First-principles data

According to DFT-r2SCAN, an O atom (bonded to 3 In and 1 Ga; 3.37 Å from the defect) at an O vacancy holding two H (charge +2; as one H on metal and a hydroxyl; the missing O was bonded to 1 In and 2 Ga; nearest metals Ga at 1.9 Å, Ga at 2.1 Å, In at 2.3 Å, Zn at 2.9 Å and Zn at 3.1 Å) in amorphous InGaZnO4 (remark: not checked against measurements; a learned potential made the glass; includes a lasting rearrangement of the glass; without the cell's charged background, about 0.2 eV higher per unit of positive charge; with the core hole its sign may differ) has an initial-state chemical shift of the O 1s binding energy from its mean in the defect-free film of 0.59 eV and an initial-state O 1s core-level binding energy shift relative to the same atom in the defect-free structure of -0.09 eV.